Calculated properties

Compound	Symmetry	Case	Functional	Remark	Result
intermetallic AgAu$_2$Sn$_4$	R$\bar{3}$m, #166	-	DFT (r2SCAN)	-	ΔH$_f$ -0.04 eV/atom
ordered Nb$_2$In$_{0.5}$Al$_{0.5}$C	P$\bar{6}$m2, #187	-	optB88-vdW	-	calculated energy band gap 0.00 eV
Ag$_2$CuFeO$_8$P$_2$	P$\bar{4}$, #81	[001] axis strained uniaxially by +1.5%	r²SCAN+rVV10	-	magnetic moment 0.36 μ_B/atom
barium palladium rhodium germanide BaPdRhGe$_2$	C2, #5	-	v2-sregTM	-	N(E) within ~0.4 eV of E$_F$ 0.584 states/eV per atom
bismuth molybdenum oxide Bi$_2$MoO$_6$	Aea2, #41	-	DFT (PBEsol)	-	hole effective mass m$_h$* harmonically averaged over directions 2.368 mₑ
Br	Cmce	-	MGGAC	doubtful	CBM effective mass 5.39 mₑ
intermetallic Ti$_5$Co$_4$Al	P4/mmm, #123	-	DFT (r2SCAN)	doubtful: it includes the strain energy of another functional's geometry	ΔH$_f$ -0.38 eV/atom
Ti5Pd2NiSi8	Pm	-2% biaxial strain in the (001) plane	DFT (r2SCAN)	-	N(E) within ~0.4 eV of E$_F$ 0.399 states/eV per atom; strain energy 9.454 meV atom⁻¹; mean biaxial stress (tension positive) -5.237 GPa